DFT results

According to r2SCAN+rVV10, a free-standing (001) film of 6 cation layers cut from monoclinic (P21/c) Hf0.5Zr0.5O2 (Hf and Zr in alternate planes, with 4 H2O taken up on each face per 27 Å² cell) (remark: the same calculation in HSE06 missed its lab check; some molecules are loosely bound and turn easily; sensitive to the arrangement of H; the k-mesh can miss a band edge) has an ionisation energy (from the bulk band edge, face with the lower vacuum level) of 6.69 eV. According to one-shot HSE06 on r2SCAN+rVV10 orbitals and geometries, an unsupported 6-cation-layer Hf0.5Zr0.5O2 (101) slab cleaved from the tetragonal P42/nmc phase (3.6 × 3.6 × 5.2 Å cell for indexing, Hf and Zr alternating by plane, bare, 2 Sm replacing Hf and 1 V_O per 45 Å² cell, dopants in the middle layers of the film) (remark: not checked against measurements; the doped film is only metastable; the k-mesh can miss a band edge; 4f levels left out) has an ionisation energy (face with the higher vacuum level) of 7.89 eV, an ionisation energy (face with the lower vacuum level) of 7.38 eV, an electron affinity (face with the higher vacuum level) of 2.68 eV, an electron affinity (face with the lower vacuum level) of 2.16 eV and a computed band gap (counting any surface states) of 5.2 eV. At the r2SCAN+rVV10 level, a free-standing GeO2(110) thin film (rutile, P42/mnm, 6 cation layers) (2×1 cell with bare faces: 2 La substituted for Ge, 1 V_O, 36 Å² cell, dopant layer = 2nd cation layer from the surface) (remark: not checked against measurements; the k-mesh can miss a band edge) shows an ionisation energy (face near the dopants) of 6.59 eV, an ionisation energy (far face) of 8.19 eV, an electron affinity (face near the dopants) of 4.88 eV, an electron affinity (far face) of 6.48 eV and a computed band gap (counting any surface states) of 1.7 eV. At the r2SCAN+rVV10 level, a polar o-phase (Pca21) Hf0.5Zr0.5O2 (100) film with 6 layers of metal ions and vacuum on both sides (P along c, Hf and Zr in alternate planes, 1×2 periodicity, bare slab, doping 1 Be_Hf and 1 V_O per 51 Å², dopant sites in the second cation plane from the face with the lower vacuum level before doping) (remark: not checked against measurements; the doped film is only metastable; the k-mesh can miss a band edge) shows an ionisation energy (face with the higher vacuum level before doping) of 7.59 eV, an ionisation energy (face with the lower vacuum level before doping) of 7.65 eV, an electron affinity (face with the higher vacuum level before doping) of 3.50 eV, an electron affinity (face with the lower vacuum level before doping) of 3.57 eV and a computed band gap (counting any surface states) of 4.1 eV. At the one-shot HSE06 on r2SCAN+rVV10 orbitals and geometries level, a free-standing (101) film of 6 cation layers cut from tetragonal (P42/nmc) Hf0.5Zr0.5O2 (indexed on a 3.6 × 3.6 × 5.2 Å cell, Hf and Zr in alternate planes, bare, doped with 2 Nd for Hf and 1 O vacancy per 45 Å² cell, dopants in the middle layers) (remark: not checked against measurements; includes the doped film's leaving its phase; the k-mesh can miss a band edge; 4f levels left out) shows an ionisation energy (face with the higher vacuum level) of 7.70 eV, an ionisation energy (face with the lower vacuum level) of 7.26 eV, an electron affinity (face with the higher vacuum level) of 2.38 eV, an electron affinity (face with the lower vacuum level) of 1.94 eV and a computed band gap (counting any surface states) of 5.3 eV. According to r2SCAN+rVV10, a free-standing (010) film of 2 cation layers cut from polar orthorhombic (Pca21) ZrO2 (polar axis c, bare) (remark: the same calculation in HSE06 missed its lab check; it may have no barrier to the lower form; only metastable; the k-mesh can miss a band edge) has an ionisation energy (from the bulk band edge, mean of both faces) of 7.17 eV. According to one-shot HSE06 on r2SCAN+rVV10 orbitals and geometries, an unsupported 6-cation-layer ZrO2 (111) slab cleaved from the monoclinic P21/c phase (bare, Al_Zr and H_i co-doping, 1 and 1 per 49 Å² cell, dopants in the first cation layer at the surface) (remark: not checked against measurements; includes a lasting rearrangement of the host; the k-mesh can miss a band edge) has an ionisation energy (face near the dopants) of 7.46 eV, an ionisation energy (far face) of 7.86 eV, an electron affinity (face near the dopants) of 2.05 eV, an electron affinity (far face) of 2.45 eV and a computed band gap (counting any surface states) of 5.4 eV.